{"formula": "Hf3Ti3Ge2Si", "sg": "P31m, no. 157", "case": "neutral Hf_Ti defect, 27 atoms per supercell", "xc": "r2SCAN+SOC", "density of states within about 0.4 eV of the Fermi level [states/eV per atom]": 0.553}
{"formula": "SrNi3Si2", "sg": "P6_3/mmc, no. 194", "case": "neutral B_i defect, 36 atoms per supercell", "xc": "DFT (PBEsol)", "density of states within about 0.4 eV of the Fermi level [states/eV per atom]": 0.505}
{"formula": "Ta2WTeS5", "sg": "Cm, no. 8", "xc": "SG4", "density of states within about 0.4 eV of the Fermi level [states/eV per atom]": 0.272}
{"formula": "WRh5 (010) surface", "sg": "Amm2, no. 38", "case": "slab thickness = 6.8 Å", "xc": "HSE06 hybrid DFT", "remark": "doubtful: it includes the strain energy of another functional's geometry", "surface energy [J/m2]": 2.79}
{"formula": "Co3Cu2", "sg": "Cm, no. 8", "xc": "BEEF-vdW", "density of states within about 0.4 eV of the Fermi level [states/eV per atom]": 1.033, "spin polarisation near the Fermi level [%]": -68.42, "largest spin moment on one atom [μB]": 1.639}
{"formula": "KHSe3 (100) surface", "sg": "P-1, no. 2", "case": "slab thickness = 12.6 Å", "xc": "HISS", "calculated band gap [eV]": 2.16}
{"formula": "CsAuSe3 (001) surface", "sg": "C2/c, no. 15", "case": "slab thickness = 10.6 Å", "xc": "r2SCAN meta-GGA", "surface energy [J/m2]": 0.12}
{"formula": "Co3CuAl4", "sg": "P4/mmm", "case": "(110) surface, 4.0 Å film", "xc": "MACE-MPA-0 (machine-learned potential)", "surface energy [J/m2]": 1.88}
{"formula": "MgMn2F6", "sg": "R-3", "case": "(0001) surface, 10.1 Å film", "xc": "r2SCAN+rVV10", "largest spin moment on one atom [μB]": 4.414}
{"formula": "Pb3SnS4", "sg": "Amm2", "case": "neutral Sn-on-S antisite (next to 3 Pb and 2 Sn), 24-atom cell", "xc": "TASK", "net spin moment of the cell [μB]": 2, "largest spin moment on one atom [μB]": 0.288}
{"formula": "Y2Se3", "sg": "C2/c", "xc": "SevenNet-0+D3(BJ) (machine-learned potential)", "remark": "without LO-TO splitting", "highest zone-center phonon [cm-1]": 206}
{"formula": "PtAg3 (100) surface", "sg": "I4/mmm, no. 139", "case": "slab thickness = 8.1 Å", "xc": "DFT (PBEsol)", "work function [eV]": 4.80}
{"formula": "Ba4N2F", "sg": "R-3m", "case": "O substituting for N, 1 in 8", "xc": "r2SCAN+rVV10", "remark": "doubtful: it includes the strain energy of another functional's geometry", "substitution energy [eV]": -3.62}
{"formula": "CmCl3 (10-10) surface", "sg": "P6_3/m, no. 176", "case": "slab thickness = 12.7 Å", "xc": "BEEF-vdW", "largest spin moment on one atom [μB]": 6.691}
{"formula": "Nb5Mo4", "sg": "I4/mmm", "case": "(110) surface, 13.6 Å film", "xc": "HSE06 hybrid DFT", "work function [eV]": 4.60}
{"formula": "LaFAt2", "sg": "R3m, no. 160", "case": "two-dimensional crystal, thickness 1 layer", "xc": "HSE06+D3", "mean distance to the nearest neighbour [Å]": 2.950, "height between the outermost atoms [Å]": 4.647, "lattice constant a [Å]": 4.317}
{"formula": "NbV2W3Mo6", "sg": "Cmmm, no. 65", "xc": "r2SCAN meta-GGA", "lattice constant a [Å]": 4.466, "lattice constant b [Å]": 9.426, "lattice constant c [Å]": 8.832, "density [g/cm³]": 11.81, "mean distance to the nearest neighbour [Å]": 2.694, "shortest distance between two atoms [Å]": 2.676}
{"formula": "Ta2Co", "sg": "I4/mcm, no. 140", "case": "Hf_Ta defect, sublattice concentration 1/16", "xc": "DFT (PBEsol)", "density of states within about 0.4 eV of the Fermi level [states/eV per atom]": 0.931}
{"formula": "AgAu3Sn (010) surface", "sg": "C2/c, no. 15", "case": "slab thickness = 14.8 Å", "xc": "DFT (PBEsol)", "density of states within about 0.2 eV of the Fermi level [states/eV per atom]": 0.287}
{"formula": "Chevrel-phase Mo3Se4", "case": "W_Mo defect, sublattice concentration 1/12", "xc": "SevenNet-0 (machine-learned potential)", "substitution energy [eV]": 0.43}
{"formula": "double perovskite Ca2MnWO6", "case": "neutral O_i defect, 40-atom supercell, elemental reference states", "xc": "DFT (PBEsol)", "remark": "not the ground state", "formation energy [eV]": -0.52}
{"formula": "cubic titanium trialuminide", "case": "Ir_Ti defect, Ir doping level: 25%", "xc": "DFT (PBEsol)", "density of states within about 0.4 eV of the Fermi level [states/eV per atom]": 0.463}
{"formula": "Cu4Bi4Hf2O8SeS3", "sg": "Amm2, no. 38", "xc": "HSE06 hybrid DFT", "calculated band gap [eV]": 1.39}
{"formula": "Sr4SbBr5 (010) surface", "sg": "C2/m, no. 12", "case": "slab thickness = 4.6 Å", "xc": "DFT (PBEsol)", "electron affinity [eV]": 2.55}
{"formula": "Zr2PtSi2", "sg": "C2/m", "case": "Hf substituting for Zr, 1 in 14", "xc": "HSE06 hybrid DFT", "substitution energy [eV]": 0.29}
{"formula": "ordered Hf1.5Zr0.5Rh", "sg": "P4mm, no. 99", "case": "Ti_Hf defect (next to 5 Hf, 4 Rh and 4 Zr), sublattice concentration 1/12", "xc": "MACE-MPA-0 (machine-learned potential)", "substitution energy [eV]": 0.25}
{"formula": "Nb2W2O11", "sg": "R-3m, no. 166", "case": "two-dimensional crystal, thickness 1 layer", "xc": "r2SCAN+rVV10", "ionization potential [eV]": 9.30}
{"formula": "SrMg2H6", "sg": "P4/mmm", "case": "Au substituting for Mg, 1 in 8", "xc": "SCAN", "remark": "doubtful: it includes the strain energy of another functional's geometry", "substitution energy [eV]": 2.74}
{"formula": "CaPdCuGa (11-20) surface", "sg": "R3m, no. 160", "case": "slab thickness = 17.1 Å", "xc": "HSE06 hybrid DFT", "density of states within about 0.2 eV of the Fermi level [states/eV per atom]": 0.382}
{"formula": "Ni4Au3 (100) surface", "sg": "I4/mmm, no. 139", "case": "slab thickness = 4.1 Å", "xc": "HSE06 hybrid DFT", "remark": "doubtful: it includes the strain energy of another functional's geometry", "surface energy [J/m2]": 1.11}
{"formula": "Zr3Fe", "sg": "P4/mmm", "case": "Mn substituting for Fe, 1 in 8", "xc": "PBEsol+DMFT", "largest lasting moment of a d shell in the paramagnet [μB]": 0.582, "largest instantaneous moment of a d shell [μB]": 1.910}
{"formula": "Ba4SbBr5 (110) surface", "sg": "C2/m, no. 12", "case": "slab thickness = 19.0 Å", "xc": "HSE12", "calculated smallest direct gap [eV]": 2.391}